Calculated properties

Crystal	Space group	measured	Functional	Result
TaMn2Pt3	P4/mmm	-	r²SCAN	maximum integrated spin magnetization within an atomic sphere 4.05 μ_B
rhombohedral Fe4Ga3GeRu8	R-3m	-	r²SCAN	maximum integrated spin magnetization within an atomic sphere 3.14 μ_B
Ba4YRu3O12	Cm	-	r²SCAN	maximum integrated spin magnetization within an atomic sphere 1.29 μ_B
monoclinic Cl2Co2O3Te	P2_1/m	-	r²SCAN+U+rVV10	maximum integrated spin magnetization within an atomic sphere 2.58 μ_B; energy of the lowest competing magnetic order relative to the lowest altermagnetic order -12 meV per magnetic atom
orthorhombic AlCo2Sc6	Immm	-	r²SCAN	maximum integrated spin magnetization within an atomic sphere 0.33 μ_B
Ca2La3Ge3	P63/mcm	-	r²SCAN	maximum integrated spin magnetization within an atomic sphere 0.07 μ_B
orthorhombic Cs2MnNiS4	Fddd	-	r²SCAN+rVV10	maximum integrated spin magnetization within an atomic sphere 2.77 μ_B
tetragonal AlInSc2	P4/mmm	-	r²SCAN	maximum integrated spin magnetization within an atomic sphere 0.30 μ_B
hexagonal Ge6Mn6Nb	P6/mmm	-	r²SCAN	maximum integrated spin magnetization within an atomic sphere 2.42 μ_B; energy of the lowest competing magnetic order relative to the lowest altermagnetic order -219 meV per magnetic atom
2H-niobium ditelluride	-	-	r²SCAN+rVV10	maximum integrated spin magnetization within an atomic sphere 0.59 μ_B
hexagonal FeGa3Zr2	P6_3/mmc	-	r²SCAN	maximum integrated spin magnetization within an atomic sphere 2.71 μ_B; energy of the lowest competing magnetic order relative to the lowest altermagnetic order -38 meV per magnetic atom
hexagonal Al3CrGe2Sc3	P-62m	-	r²SCAN	maximum integrated spin magnetization within an atomic sphere 2.77 μ_B
Cs2NbI4Br2	I4/mmm	-	r²SCAN+rVV10	maximum integrated spin magnetization within an atomic sphere 0.67 μ_B
monoclinic O5Ru2	C2/m	-	r²SCAN	maximum integrated spin magnetization within an atomic sphere 1.05 μ_B
trigonal AgF6RuZn	P-31c	-	r²SCAN	maximum integrated spin magnetization within an atomic sphere 0.66 μ_B
monoclinic CuGaNi4	C2/m	-	r²SCAN	maximum integrated spin magnetization within an atomic sphere 0.27 μ_B
orthorhombic Cs2MnSe4V	Fddd	-	r²SCAN+rVV10	maximum integrated spin magnetization within an atomic sphere 4.05 μ_B
Ga2TiI8	C2/m	-	r²SCAN+U+rVV10	maximum integrated spin magnetization within an atomic sphere 1.66 μ_B
trigonal Cl6LiNaRu	P-31c	-	r²SCAN	maximum integrated spin magnetization within an atomic sphere 1.33 μ_B
La2Co5Zn5	Pmmm	-	r²SCAN	maximum integrated spin magnetization within an atomic sphere 1.90 μ_B
Mn3ZnN	P21/m	Mn3ZnN (cubic, Pm-3m): ordered moment = 1 μB (for Mn, 4.2 K, Mn II site)	r²SCAN	maximum integrated spin magnetization within an atomic sphere 3.31 μ_B; energy of the lowest competing magnetic order relative to the lowest altermagnetic order -50 meV per magnetic atom
V3CrC	C2/m	-	r²SCAN	maximum integrated spin magnetization within an atomic sphere 1.00 μ_B
triclinic In2MnS3Se	P1	-	r²SCAN+rVV10	maximum integrated spin magnetization within an atomic sphere 4.18 μ_B
Tl2UPuBr8	P2/m	-	r²SCAN+U	maximum integrated spin magnetization within an atomic sphere 4.80 μ_B